Computed values

[DFT-r2SCAN] amorphous In-Zn oxide (In:Zn = 1:3), O atom (bonded to 2 In and 2 Zn; 3.22 Å from the defect) at interstitial H (charge +1; as a hydroxyl; nearest metals Zn at 2.4 Å, Zn at 2.5 Å, Zn at 2.5 Å, Zn at 2.5 Å and In at 2.6 Å) (remark: such values missed their lab check; a learned potential made the glass): electric quadrupole coupling constant C_Q of the O-17 nucleus = -1.18 MHz, η_Q = 0.13
[HSE06 on r²SCAN geometries] low-density amorphous InGaZnO4 (5.24 g/cm³), O atom (bonded to 3 Ga at 1.85 to 1.92 Å), defect-free, melt-quenched sample 2 (remark: such values missed their lab check; a learned potential made the glass): electric quadrupole coupling constant C_Q of the O-17 nucleus = 6.10 MHz
[LAK on r²SCAN geometries] amorphous 2:1:3 indium-gallium-zinc oxide, O atom (bonded to 1 In, 1 Ga and 1 Zn; 3.79 Å from the defect) at interstitial H (charge -1; as H on metal; nearest metals Ga at 1.6 Å, Ga at 2.0 Å, Zn at 2.6 Å, Zn at 3.1 Å and In at 3.3 Å) (remark: such values missed their lab check; a learned potential made the glass; usually not the lowest form at this charge): electric quadrupole coupling constant C_Q of the O-17 nucleus = 4.50 MHz
[DFT-r2SCAN] amorphous 2:2:1 indium-gallium-zinc oxide, O atom (bonded to 3 In and 1 Ga; to 2 In and 1 Ga without the defect; 3.64 Å from the defect) at interstitial H (charge +1; as a hydroxyl; nearest metals Zn at 2.4 Å, In at 2.6 Å, In at 2.7 Å, Zn at 2.8 Å and Ga at 2.9 Å) (remark: such values missed their lab check; a learned potential made the glass; the sign means little, as η is near 1): electric quadrupole coupling constant C_Q of the O-17 nucleus = -2.19 MHz, η_Q = 0.90
[LAK on r²SCAN geometries] amorphous 2:1:1 indium-gallium-zinc oxide, O atom (bonded to 1 In, 1 Ga and 2 Zn; 3.15 Å from the defect) at an O vacancy holding one H (charge -1; as H on metal; the missing O was bonded to 1 In, 1 Ga and 1 Zn; nearest metals Zn at 1.9 Å, In at 2.2 Å, Ga at 2.4 Å, Ga at 3.0 Å and Ga at 3.4 Å) (remark: such values missed their lab check; a learned potential made the glass; metals trap two of the electrons, and in HSE06 such forms are almost never as stable as charge +1; includes a lasting rearrangement of the glass): electric quadrupole coupling constant C_Q of the O-17 nucleus = -2.44 MHz